DFT results

At the vdW-DF3-opt2 level, Cu2Al (Fm-3m) shows a calculated VBM–CBM gap of 0.00 eV.

According to vdW-DF3-opt1, strontium barium silicide (SrBaSi) (P4_2/mmc, No. 131) has a calculated VBM–CBM gap of 0.00 eV.

At the HSE03 level, TaHf3C4 (Pm-3m) shows a calculated VBM–CBM gap of 0.00 eV.

At the AM05 level, Ti2WAl3 intermetallic (Cmmm, No. 65) shows a calculated VBM–CBM gap of 0.00 eV.

According to DFT-PBEsol, MgSc2Ag intermetallic (Fm-3m, No. 225) (at the lattice parameters of MgY2Ag) has a calculated VBM–CBM gap of 0.00 eV.

According to SG4, Zr4Ag (I4/mmm) has a calculated VBM–CBM gap of 0.00 eV.

According to DFT-HSE06, In2Sc2Ni intermetallic (Fmmm, No. 69) has a calculated VBM–CBM gap of 0.00 eV.

At the HSE06+D3(BJ) level, NbOBr2 (C2) shows a calculated VBM–CBM gap of 1.84 eV.

At the DFT-HSE06 level, Mg3Hg2Se5 (R3m) (on the lattice of Cd3Hg2Se5) shows a calculated VBM–CBM gap of 1.18 eV.

At the DFT-HSE06 level, cesium actinium telluride (CsAcTe2) (P6_3/mmc, No. 194) shows a calculated VBM–CBM gap of 2.63 eV.

At the DFT-HSE06 level, cadmium indium nitride (Cd2InN) (P6_3/mmc, No. 194) shows a calculated VBM–CBM gap of 0.00 eV.

According to r2SCAN+SOC, indium manganese oxide (InMnO3) (P6_3/mmc, No. 194) (under 3 GPa) has a calculated VBM–CBM gap of 0.00 eV.

According to DFT-PBEsol, SiGeO4 (I-4, No. 82) ((1,1) superlattice) has a calculated VBM–CBM gap of 4.75 eV.

At the DFT (LDA) level, Ti6HfAl intermetallic (P-6m2, No. 187) shows a calculated VBM–CBM gap of 0.00 eV.

According to DFT-r2SCAN, nickel aluminum oxide (NiAlO3) (R-3, No. 148) has a calculated VBM–CBM gap of 0.00 eV.

At the DFT-HSE06 level, Al2BP2As (I-4m2, No. 119) (under uniaxial strain of -1% in the [100] direction) shows a calculated VBM–CBM gap of 1.42 eV.

At the DFT-HSE06 level, SnC (P3m1) (+0.8% biaxial strain in the (0001) plane) shows a calculated VBM–CBM gap of 1.55 eV.

At the DD-PBE0 level, Zn2SiO4-III (Pnma) (+1% biaxial strain in the (010) plane, other dimensions held) shows a calculated VBM–CBM gap of 6.28 eV. Experiment gives unstrained Zn2SiO4 (willemite, R-3) a band gap of 5.4 eV.

According to r2SCAN+D3(BJ)+SOC, Sb4O2S2TeSe (Cm, No. 8) (under uniaxial strain of -2% in the [010] direction) has a calculated VBM–CBM gap of 0.68 eV.

At the r2SCAN+rVV10 level, BeZn4S4Te (R3m) (-2.4% uniaxial strain along [11-20]) shows a calculated VBM–CBM gap of 0.44 eV.

According to r2SCAN+rVV10, tin platinum germanide (SnPt3Ge2) (P6/mmm, No. 191) has a calculated VBM–CBM gap of 0.00 eV.

At the DFT-r2SCAN level, TaNbCo6Al4 intermetallic (I4/mmm, No. 139) (-0.75% (001) biaxial strain) shows a calculated VBM–CBM gap of 0.00 eV.

According to HISS, InGa4P5 (R3m) (+2% uniaxial strain along [0001]) has a calculated VBM–CBM gap of 2.19 eV.

At the DFT-HSE06 level, scandium indium nitride (ScInN2) (P4/nmm, No. 129) shows a calculated VBM–CBM gap of 1.55 eV.